formula & symmetry & case & method & remark & result \\
\hline
In-Ga-Zn oxide (amorphous, 2:1:2 metal atomic ratio) & - & O atom (bonded to 1 In and 3 Zn at 1.91 to 2.11 Å), defect-free, melt-quenched sample 3 & r²SCAN with semicore states & such values missed their lab check; a learned potential made the glass & ¹⁷O quadrupolar coupling constant C_Q -1.27 MHz \\
reaction TiCpCl3(g) + 15/2 [AlH(CH3)2]2(g) → Al3Ti(s) + AlCp(g) + 10 Al(CH3)3(g) + AlCl3(g) + 15/2 H2(g) & - & - & CCSD(T) with measured sublimation enthalpies and rev-vdW-DF2's formation energy of the solid & - & change in enthalpy on reaction, ΔH, at 298 K 5.29 eV \\
Mn_Si substitutional defect at the Σ11 (113) symmetric [1$\bar{1}$0]-tilt grain boundary in fluorite CoSi$_2$ & - & X_Si substitutional at the GB, distance to GB plane 2.4 Å, one X atom per 0.94 nm² & r²SCAN & not checked against measurements & solute binding energy relative to a substitutional site in bulk CoSi$_2$, negative if bound -0.51 eV \\
GeSi$_3$ & P$\bar{4}$m2, tetragonal & cadmium dopant on a germanium site (Cd$_\text{Ge}$), ordered alloy & DD-RSH-CAM & may be too deep; this method missed its lab check & acceptor level (-/0) above E$_v$ 0.42 eV; acceptor level (-/0) below E$_c$ 0.47 eV \\